DFT results

gaseous Cu(acac)(NCMe)⁻, doublet, anion of: (acetonitrile)(acetylacetonato)copper; ωB97X-D3(BJ) (remark: the ion is at best metastable); shortest Cu–O bond length (central atom to ligand) 1.973 Å; longest Cu–O distance from the central atom to a ligand 2.228 Å; Cu-N internuclear distance 1.845 Å; smallest N–Cu–O valence angle 120 degrees; largest nitrogen–copper–oxygen bond angle 152 degrees; O–Cu–O angle 88 degrees
gas-phase dissociative electron attachment e⁻ + WOCl4(PMe3) → WOCl3(PMe3)⁻ + Cl; B2GP-PLYP-D3(BJ)//ωB97X-D3(BJ) (remark: not checked against measurements); thermochemical threshold Eth(0 K) 0.65 eV